Crystal, Symmetry, Theory, Remark, ΔE_f [eV/atom]
ScLiO2, P41212, r²SCAN, -, -3.08
GeSb2Se4, I-4m2, PW91, doubtful: it includes the strain energy of another functional's geometry, -0.14
NbTaTl2O6, P4/mmm, r²SCAN, doubtful: it includes the strain energy of another functional's geometry, -2.29
NbVN2, P3m1, MACE-MPA-0 (machine-learned potential), doubtful: it relaxed to a cell whose proportions differ from the given one's by over 8%, -0.85
ordered Nb0.5Ta0.5O2, Pmn21, r²SCAN, -, -2.83
ZrBaS3, P63/mmc, PBE, -, -1.77
Al4Cu2NiPt, Pmmm, r²SCAN, doubtful: it includes the strain energy of another functional's geometry, -0.55
NiCoFe, I4mm, PBEsol, doubtful: it includes the strain energy of another functional's geometry, 0.08
SrLu2SnO6, R32, MACE-MPA-0 (machine-learned potential), -, -2.84
AlB3N2P2, Pmm2, PBEsol, doubtful: it includes the strain energy of another functional's geometry, -0.30
Co2NiSi6, Immm, r²SCAN, doubtful: it includes the strain energy of another functional's geometry, -0.43
ordered Sn0.5Ge0.5O2, I41md, PBE, -, -1.59